DFT results

Within r2SCAN, an In atom (neighbours O at 2.11, 2.12, 2.22, 2.24 and 2.29 Å; nearest metal Zn at 3.00 Å; 4.64 Å from the defect) at an O vacancy (charge +1; the missing O was bonded to 1 In, 1 Ga and 2 Zn; nearest metals Ga at 1.9 Å, Zn at 2.0 Å, Zn at 2.3 Å, In at 2.5 Å and Zn at 3.0 Å) in amorphous InGaZnO4 generated with a cooling rate of 3 K/ps (remark: not checked against measurements; a learned potential made the glass; this method's Ga and In couplings were 30 to 70% too small in two measured radicals; the isotropic part lacks core polarization; this form is never the stable one in HSE06) is found to have a ¹¹⁵In hyperfine tensor average (A_xx + A_yy + A_zz)/3 of 183 MHz, a principal ¹¹⁵In hyperfine coupling constant of least magnitude of 179 MHz, a ¹¹⁵In A-tensor principal value (middle by absolute value) of 179 MHz and a ¹¹⁵In HFCC (largest-magnitude principal component) of 192 MHz.